- CsRbK2V2O7 (C2/m): r2SCAN shifted to the HSE06 gap long-wavelength refractive index 1.75, electronic dielectric constant 3.08, real refractive index (589 nm) 1.79, optical birefringence (λ → ∞) 0.092, birefringence at 589 nm 0.098, constringence 30
- Cr2Pt9Ge (P4/mmm): r2SCAN meta-GGA magnitude of the spin contribution to the chromium magnetic moment in the presence of SOC 3.14 Bohr magnetons, net μ_spin (SOC) 6.35 μB per formula unit
- LaCoAsO6 (C2): r2SCAN+U shifted to the HSE06 gap optical absorption edge at 1 μm⁻¹ (direct transitions only) 2.96 eV, calculated absorption onset energy minus bandgap 0.08 eV, optical absorption edge at 10 μm⁻¹ (direct transitions only) 3.57 eV, coefficient of direct absorption for 589 nm light 0.00 per μm, photovoltaic efficiency limit of a 0.5 μm film from direct optical transitions 5.0 %
- C13H14N6O6 (P-1): r2SCAN+rVV10 electron DOS mass mde 12 m₀, Nc at 300 K 1.1e+21 cm⁻³, energy separation between the two lowest conduction bands 0.08 eV, hole mass 14 m₀, DOS effective mass m*_DOS (holes) 9.2 m₀, Nv at 300 K 7.1e+20 cm⁻³